Computed values

With PET-OMat-S (machine-learned potential), we obtain for Hf1 In1 Ti1 (space group P4/nmm, #129) a lowest optical-branch frequency at the BZ center (negative for an imaginary mode) of 70.37 1/cm.
With DFT (PBEsol), we obtain for half-Heusler ZrRuTe (+2.4% uniaxial strain along [111]) a lowest optical-branch frequency at the BZ center (negative for an imaginary mode) of 176.7 1/cm.
Calculations on Ga3 In1 P1 Sb3 (space group P3m1, #156) (-3% uniaxial strain along [1-100], other dimensions held) with DFT (PBEsol) yield a lowest optical-branch frequency at the BZ center (negative for an imaginary mode) of 26.92 1/cm.
With DFT-LDA, we obtain for GaTaO4 (space group Cmmm) a lowest optical-branch frequency at the BZ center (negative for an imaginary mode) of 105.1 1/cm.
With r2SCAN+D3(BJ), we obtain for S5 Se3 Ta4 (space group Cm, #8) a lowest optical-branch frequency at the BZ center (negative for an imaginary mode) of 88.91 1/cm.
Calculations on Cs1 Ir1 Te2 (space group P-3m1, #164) with DFT (PBEsol) yield a lowest optical-branch frequency at the BZ center (negative for an imaginary mode) of 50.57 1/cm.
With r2SCAN meta-GGA, we obtain for KTlO2 (space group P63/mmc) (on the lattice of KInO2) a lowest optical-branch frequency at the BZ center (negative for an imaginary mode) of 46.91 1/cm, a direction-averaged optical dielectric constant of 4.339 and a directionally averaged long-wavelength refractive index of 2.083.
With r2SCAN meta-GGA, we obtain for BeZn4S3Te2 (space group R3m) (+1% biaxial strain in the (10-10) plane) a lowest optical-branch frequency at the BZ center (negative for an imaginary mode) of 35.83 1/cm.